crystal, system, theory, remark, mixing enthalpy ΔH_mix with respect to GeCrTe₃ and SnCrTe₃ in the same 2D structure [meV atom⁻¹]
SnGeCr2Te6, sheet, SCAN, doubtful: it includes the strain energy of another functional's geometry, 7.710